DFT results

According to r2SCAN meta-GGA, a substitutional Ge impurity at the S site in roquesite (CuInS₂) (1 in 16) has a length of lattice vector a of 5.530 angstrom, a lattice parameter c of 11.19 angstrom, an average distance from the impurity site to the 4 nearest atoms of 2.514 angstrom and an atomic volume change ΔΩ/Ω0 of 0.832 %.
According to DFT (PBEsol), monoclinic Na₃LaAs₂ [#12] has a length of lattice vector a of 8.155 angstrom, a unit cell dimension b of 4.710 angstrom, a lattice parameter c of 7.361 angstrom, a density of 4.202 g/cm^3, an average nearest-neighbor distance of 2.919 angstrom and an average bond length from La to its 6 closest atoms of 3.174 angstrom.
According to r2SCAN meta-GGA, Ir3S2 [R32] has a length of lattice vector a of 5.988 angstrom, a lattice parameter c of 7.736 angstrom, a density of 13.29 g/cm^3, an average nearest-neighbor distance of 2.329 angstrom and an average bond length from S to its 6 closest atoms of 2.411 angstrom.
At the r2SCAN meta-GGA level, Nb5Mo4Co [P4/mmm] shows a length of lattice vector a of 3.206 angstrom, a lattice parameter c of 15.77 angstrom, a density of 9.292 g/cm^3, an average nearest-neighbor distance of 2.753 angstrom and a shortest interatomic contact of 2.709 angstrom.
At the r2SCAN meta-GGA level, a substitutional Mn impurity at the Cu site in trigonal CuAl₅ [#164] (1 in 4) shows a length of lattice vector a of 2.807 angstrom, a lattice parameter c of 13.29 angstrom, an average distance from the impurity site to the 12 nearest atoms of 2.707 angstrom and an atomic volume change ΔΩ/Ω0 of 0.424 %.
At the DFT (PBEsol) level, a substitutional Eu impurity at the Ca site (next to 5 Ca, 8 Mg and 1 Sc) in tetragonal Ca₃Mg₄Sc [#123] (1 in 12) shows a length of lattice vector a of 3.761 angstrom, a lattice parameter c of 15.92 angstrom, an average distance from the impurity site to the 14 nearest atoms of 3.581 angstrom and an atomic volume change ΔΩ/Ω0 of 0.062 %.
At the r2SCAN meta-GGA level, a substitutional Sb impurity at the Se site in rhombohedral Pb₈SSe₃Te₄ [#166] (1 in 6) shows a length of lattice vector a of 8.937 angstrom, a lattice parameter c of 22.05 angstrom, an average distance from the impurity site to the 6 nearest atoms of 3.125 angstrom and an atomic volume change ΔΩ/Ω0 of 0.288 %.
At the r2SCAN meta-GGA level, monoclinic Ga₄Al₃As₇ [#5] shows a length of lattice vector a of 12.69 angstrom, a unit cell dimension b of 5.670 angstrom and a lattice parameter c of 8.969 angstrom.
At the r2SCAN meta-GGA level, a substitutional Cu impurity at the Si site in chalcopyrite CdSiP₂ (1 in 10) shows a length of lattice vector a of 5.680 angstrom, a lattice parameter c of 10.52 angstrom, an average distance from the impurity site to the 4 nearest atoms of 2.255 angstrom and an atomic volume change ΔΩ/Ω0 of -0.063 %.
At the r2SCAN meta-GGA level, MgHfZrPd [P4mm] shows a length of lattice vector a of 3.270 angstrom and a lattice parameter c of 7.451 angstrom.
At the r2SCAN+D3(BJ) level, a substitutional Pb impurity at the Ga site (site 5 of 7) in trigonal Ga₇AlTe₄Se₄ [#156] (1 in 21) shows a length of lattice vector a of 3.942 angstrom, a lattice parameter c of 33.12 angstrom, an average distance from the impurity site to the 4 nearest atoms of 2.869 angstrom and an atomic volume change ΔΩ/Ω0 of 1.211 %.
According to r2SCAN meta-GGA, orthorhombic Zr₂AlSi₂ [#71] has a length of lattice vector a of 3.872 angstrom, a unit cell dimension b of 5.600 angstrom, a lattice parameter c of 7.917 angstrom, a density of 5.138 g/cm^3, an average nearest-neighbor distance of 2.580 angstrom and a shortest interatomic contact of 2.382 angstrom.